DFT results

1. L10 CoPt (P4/mmm), -0.75% biaxial strain in the (001) plane: PET-OMat-S (machine-learned potential) E_strain 1.445 meV atom⁻¹, mean in-plane stress (negative in compression) -2.338 GPa
2. B2 FeSi, -1.5% axial strain along [001] at fixed cross-section: N12 (remark: doubtful) average electron speed at the Fermi level 1.760 10⁵ m/s
3. AlLuCl6 (C2): r2SCAN+D3(BJ) effective mass of electrons 1.14 mₑ
4. Ag2ZnSiSe2Te2 (C2): r²SCAN calculated direct gap Eg,dir 0.705 eV
5. Sn3V2S6Se4 (P3m1), +1% [11-20] uniaxial strain: r2SCAN+D3(BJ) unit cell dimension a 3.589 angstrom, length of lattice vector c 29.70 angstrom, crystallographic density Dx 4.805 g/cm^3, average nearest-neighbor distance 2.487 angstrom, minimum first-shell distance around Se 2.525 angstrom, first-shell Se bond distance (max.) 2.684 angstrom
6. Al5N2P2Sb (R3m): SevenNet-0 (machine-learned potential) bulk elastic modulus 77 GPa
7. Rh3Co5 (I-4m2), on the lattice of Rh3Ir5: PBEsol average nearest-neighbor distance 2.655 angstrom, average distance from the Co site to its 12 nearest neighbors 2.690 angstrom
8. Zn3Ni7 (C2/m), spin polarization neglected: HSE06 (remark: doubtful: it includes the strain energy of another functional's geometry) total energy minus that of the run with ferromagnetic starting moments 157.8 meV per Ni atom
9. Cu3Au-type Mn3Ge, biaxial ε∥ = -0.8%, (111) plane: PBEsol+DMFT calculated electronic band gap 0.0 eV; vs lab value: unstrained Mn3Ge (phase not stated): band gap 0 eV (a metal, no gap)
10. TiPt2Al (P4/mmm): optB88-vdW (remark: without LO-TO splitting) ω_max(Γ) 320 1/cm
11. NiTeBr (R3m), constrained to the RhTeBr lattice: LDA density of states N(E) averaged over approximately EF ± 0.2 eV 1.060 states/eV per atom, average electron speed at the Fermi level 2.573 10⁵ m/s, largest atomic spin magnetic moment 0.000 μB
12. MnCr2ZrO8 (Cm): r²SCAN average distance from the Zr site to its 6 nearest neighbors 2.062 angstrom